Computed values

1. trigonal Pb2CdSe2Te in P-3m1, #164: rSCAN calculated lowest direct band-gap energy E_dir 1.137 eV
2. cubic Bi12SnO20 in I23, #197: HSE06 calculated lowest direct band-gap energy E_dir 4.060 eV, directionally averaged hole effective mass (harmonic mean) 0.963 m₀, Hill shear modulus 31.18 GPa, Young's modulus E in the Hill approximation 78.92 GPa, elastic constant C11 119.7 GPa, elastic constant C12 24.35 GPa
3. CsRbMg3SiAs4 in P2, +3% shear strain between [010] and [100]: DD-RSH-CAM calculated lowest direct band-gap energy E_dir 2.159 eV
4. rhombohedral NaSbSe2 in R-3m, #166, +0.75% biaxial strain parallel to (11-20): HSE06 calculated lowest direct band-gap energy E_dir 1.472 eV, elastic strain energy 0.714 meV/atom, mean in-plane normal stress in the tension-positive convention 0.584 GPa [experiment: unstrained NaSbSe2 (Fm-3m): band gap 1.3 eV (298 K, approximate)]